Calculated properties

Task: estimate the rVV10 result for Mo1 S1 Se1 (P3m1, no. 156).
Answer: volume 19.7 Å³/atom